First-principles data

Q: What does r²SCAN give for Ca₂InSn [Fm3̄m]?
A: The ΔH_f is -0.62 eV/atom.

Q: What does r²SCAN give for Rb₃BaMg₂F₉ [P3̄m1]?
A: The ΔH_f is -3.53 eV/atom.

Task: estimate the r²SCAN result for Sc₄BS₃ [Cmmm].
Answer: ΔH_f -1.79 eV/atom

Q: What does r²SCAN give for Y2Th [R-3m]?
A: The ΔH_f is 0.01 eV/atom.

Task: estimate the r²SCAN result for CsRuRhP2 [I-4m2].
Answer: ΔH_f -0.86 eV/atom

Task: estimate the r²SCAN result for Y₄Ni₃Pt [Pmm2].
Answer: ΔH_f -0.61 eV/atom

Q: What does r²SCAN+U give for BiMnPaO₆ [P312]?
A: The ΔH_f is -2.38 eV/atom.

Task: estimate the r²SCAN result for Ta₇(P₂O₇)₈ [P1̄].
Answer: ΔH_f -2.49 eV/atom

Q: What does r²SCAN+rVV10 give for Tl4MgBr6 [P4/mnc]?
A: The ΔH_f is -1.16 eV/atom.

Task: estimate the r²SCAN result for Fe₂Co [Cmmm].
Answer: ΔH_f -0.13 eV/atom

Q: What does r²SCAN give for BaRhSn₂Ge [I4mm]?
A: The ΔH_f is -0.63 eV/atom.

Q: What does r²SCAN give for NbNi3Pt4 [I4/mmm]?
A: The ΔH_f is -0.37 eV/atom.

Q: What does r²SCAN+U give for Ba3FeSn2O9 [P-3m1]?
A: The ΔH_f is -2.39 eV/atom.

Q: What does r²SCAN give for YRh₇ [Fm3̄m]?
A: The ΔH_f is -0.25 eV/atom.

Q: What does r²SCAN+U give for AgMn(PO₄)₂ [C2/m]?
A: The ΔH_f is -1.92 eV/atom.

Q: What does r²SCAN give for La₆Mg₂CoNi [I4/m]?
A: The ΔH_f is -0.06 eV/atom.

Q: What does r²SCAN give for CaLa₅Ag₄ [P4/mmm]?
A: The ΔH_f is -0.19 eV/atom.

Task: estimate the r²SCAN+rVV10 result for C₁₂H₁₅NO₂ [P2₁].
Answer: ΔH_f -0.21 eV/atom

Q: What does r²SCAN give for Ra₂PmRuO₆ [Fm3̄m]?
A: The ΔH_f is -2.62 eV/atom.

Q: What does r²SCAN+rVV10 give for CsLiSrCl₄ [P2₁/m]?
A: The ΔH_f is -2.52 eV/atom.

Task: estimate the r²SCAN result for Mn₂Si [Pnma].
Answer: ΔH_f -0.27 eV/atom

Q: What does r²SCAN give for KHgP₃O₉ [P2₁2₁2₁]?
A: The ΔH_f is -2.11 eV/atom.

Q: What does r²SCAN give for Mn2Pd6B [Fm-3m]?
A: The ΔH_f is -0.45 eV/atom.

Q: What does r²SCAN give for K₃TlY₂O₆ [C2/m]?
A: The ΔH_f is -2.38 eV/atom.